DFT results

hybrid DFT (HSE06) run on (001) GaLa3OS5 surface (Pnma), outermost layer S, subsurface GaS, from the bulk band edges finished: ionization energy = 6.70 eV
DFT (r2SCAN) run on BaSi2O5 (C2/c) finished: E_f = -3.17 eV atom⁻¹; vs measured: BaSi2O5 (Pnma): formation enthalpy = -2553.1 kJ/mol, or -3.3076 eV/atom (298 K)
hybrid DFT (HSE06) run on In3AgP2Se2 (P-4m2), Gd substitutional on Ag (remark: further charges may be stable; 4f levels left out) finished: E(+/2+) - E_VBM = 0.90 eV, E_CBM - E(+/2+) = 0.04 eV, E(0/+) - E_VBM = 0.93 eV, E_CBM - E(0/+) = 0.01 eV
DFT (r2SCAN) run on (20-1) B-type scandium(III) oxide surface (C2/m), outermost layer O, subsurface O and 2 Sc, from the bulk band edges finished: ionization energy = 7.24 eV
PBE0 run on m-zirconium oxide, H–C complex (H_i–C_O) (remark: C_O–H_i(+5) may not be converged; the host may rearrange around C_O(+4)) finished: pairing energy for C_O (q = +4) + H_i (q = +1) -> (C_O–H_i) (q = +5) (energy cost of separating the pair) = 0.06 eV
r2SCAN+rVV10 with HSE06 band edges run on magnesium zinc selenide (MgZnSe2) (Pmc21), Zn antisite on the Mg site, at the chemical potential limit most favorable to the defect finished: charge-state 0 formation energy (EF at the VB maximum) = 0.00 eV
r2SCAN with HSE06 band edges run on gallium aluminum oxide (Ga3AlO6) (P-1) finished: n-type doping limit (E_CBM − EF) = -0.26 eV
r2SCAN with HSE06 band edges run on Zr3SiO8 (I-42m), interstitial O, in the growth that favours it most finished: charge-state +2 formation energy (EF at the VB maximum) = 1.72 eV, charge-state +1 formation energy (EF at the VB maximum) = 2.17 eV, charge-state 0 formation energy (EF at the VB maximum) = 3.37 eV, charge-state -1 formation energy (EF at the VB maximum) = 6.45 eV, charge-state -2 formation energy (EF at the VB maximum) = 8.18 eV
r2SCAN with HSE06 band edges run on CdHF13As2 (P21/c), H self-interstitial finished: E(-/+) - E_VBM = 4.78 eV, E_CBM - E(-/+) = 2.21 eV
DFT (r2SCAN) run on strontium aluminum germanide (Sr14Al8Ge3) (R-3), (10-11) facet, outermost layer half a plane of Sr, subsurface Sr, from the bulk band edges finished: ionization energy = 2.85 eV
r2SCAN+rVV10 with HSE06 band edges run on cadmium zinc selenide (CdZnSe2) (Cm), Cd antisite on the Zn site, 2a site (0.75, 0, 0.24), most favorable growth conditions for the defect finished: charge-state 0 formation energy (EF at the VB maximum) = 0.05 eV
r2SCAN+rVV10 run on (010) ErCsSiS4 surface (P212121), outermost layer half a plane of S, subsurface S (remark: 4f levels left out) finished: occupied surface-state energy relative to the VBM = 0.52 eV, isotropic surface stress f (tensile positive) = 0.0 N/m
r2SCAN+rVV10 with HSE06 band edges run on TiS2 (R-3m), interstitial H, in the growth that favours it most finished: charge-state +1 formation energy (EF at the VB maximum) = 0.38 eV, charge-state 0 formation energy (EF at the VB maximum) = 1.03 eV
r2SCAN+rVV10 with HSE06 band edges run on ScSiSe3 (R-3), As substitutional on Se, at the chemical potential limit most favorable to the defect finished: ΔHf (EF = E_VBM + Eg/2) = 1.60 eV
r2SCAN+rVV10 with HSE06 band edges run on Hg2Cd2ZnSe5 (I-4m2), Se vacancy, site 2c at 0 0.5 0.25 finished: E(0/2+) - E_VBM = 0.41 eV, E_CBM - E(0/2+) = 0.37 eV
r2SCAN with HSE06 band edges run on gold indium sulfide (AuInS) (P21/c), vacant Au site, at the chemical potential limit most favorable to the defect finished: charge-state +1 formation energy (EF at the VB maximum) = 0.85 eV, charge-state -1 formation energy (EF at the VB maximum) = 2.00 eV
DFT (r2SCAN) run on MoN2 (P63/mmc), (10-12) surface, ending in MoN2 over MoN2 finished: work function φ = 4.79 eV
r2SCAN with HSE06 band edges run on 1:2 ordered perovskite barium magnesium niobate, Al substitutional on Mg, at the chemical potential limit most favorable to the defect (remark: further charges may be stable) finished: charge-state +1 formation energy (EF at the VB maximum) = -3.67 eV
r2SCAN with HSE06 band edges run on Cs3Y(PO4)2 (P21), Mg on Y's site, site 2a at 0.34 0.79 0.34 (remark: further charges may be stable) finished: N_unpaired (q = 0) = 1, N_unpaired (q = -1) = 0.00
r2SCAN+U run on lanthanum nickel scandium oxide (La2NiScO6) (P21/c), (010) facet, outermost layer O, subsurface O and La2NiScO2 finished: magnetic moment within the atomic spheres of the uppermost Ni atoms = 1.03 Bohr magnetons
DFT (r2SCAN) run on (001) epsilon-dititanium nitride surface, outermost layer half a plane of Ti2N, subsurface Ti2N finished: work function φ = 2.95 eV
DFT (r2SCAN) run on (101) intermetallic CaMgAu surface (Pnma), outermost layer CaAu, subsurface Ca finished: isotropic surface stress f (tensile positive) = 0.6 N/m
DFT (r2SCAN) run on Cu2Sb (P4/nmm), Cu and Sb on each other's sites, charge: 0 finished: antisite pair formation energy (nearby sites) = 1.41 eV
DFT (r2SCAN) run on (201) beta-barium hexafluorozirconate surface, outermost layer 4 F, subsurface 2 F finished: displacement of surface fluorine atoms away from the middle of the slab = 0.04 angstrom